formula & symmetry & functional & remark & heat of formation [eV per atom] \\
\hline
Al4GaCu5 & P4/mmm & DFT-r2SCAN & - & -0.13 \\
Fe6VNb & P-6m2 & DFT-PBEsol & - & -0.01 \\
In3CuZr4 & P4/mmm & rVV10 & doubtful: it includes the strain energy of another functional's geometry & -0.23 \\
NiCoCr6Nb2Ta2 & P2/m & DFT-PBEsol & - & -0.10 \\
Ga4Ni2ScLu & Amm2 & DFT-r2SCAN & - & -0.69 \\
HfBa2GeO6 & P4/mmm & DFT-r2SCAN & - & -3.08 \\
Cs4Li2PBi & Amm2 & WC & doubtful: it includes the strain energy of another functional's geometry & -0.42 \\
TiZrSc6O2 & Cm & MACE-MPA-0 (machine-learned potential) & - & -1.20 \\